Simulation summary

1. YScIrNi (space group F-43m), neutral Ir-on-Y antisite, 32-atom cell: r2SCAN+rVV10 density of states within about 0.4 eV of the Fermi energy 0.611 states/eV per atom
2. monoclinic NbB3 (space group C2/c): PBEsol density of states within about 0.4 eV of the Fermi energy 0.243 states/eV per atom, Voigt–Reuss–Hill shear modulus 199.5 GPa, Hill-averaged Young's modulus 486.5 GPa, VRH Poisson's ratio 0.219
3. Zr8Cu2GaPd (space group P422): AM05 density of states within about 0.4 eV of the Fermi energy 1.257 states/eV per atom
4. tetragonal Ta4AlSi (space group P4/mcc), neutral boron at an interstitial site (B_i), 24-atom cell: WC density of states within about 0.4 eV of the Fermi energy 0.566 states/eV per atom
5. orthorhombic MgCuSb (space group Cmc21), selenium substitutional on antimony (Se_Sb), 1 in 8: r2SCAN+SOC density of states within about 0.4 eV of the Fermi energy 0.166 states/eV per atom
6. tetragonal AgGa6 (space group P4/mmm), tin substitutional on gallium (Sn_Ga) (12-fold site), 1 in 24: vdW-DF3-opt2 density of states within about 0.4 eV of the Fermi energy 0.377 states/eV per atom
7. tetragonal Fe7Co5Pd2 (space group P4/mmm), iridium substitutional on cobalt (Ir_Co) (13-fold site), 20% Ir: mBEEF density of states within about 0.4 eV of the Fermi energy 0.608 states/eV per atom, near-EF spin polarization -40.72 %, net spin magnetic moment per cell 29.3 Bohr magnetons, maximum site-projected spin moment 3.195 Bohr magnetons
8. tetragonal Rh4NiZnIn2 (space group P4/mmm), tin substitutional on indium (Sn_In) (site 2 of 2), 12.5% Sn: PBEsol density of states within about 0.4 eV of the Fermi energy 0.722 states/eV per atom, near-EF spin polarization -36.25 %, net spin magnetic moment per cell 7.005 Bohr magnetons, maximum site-projected spin moment 0.856 Bohr magnetons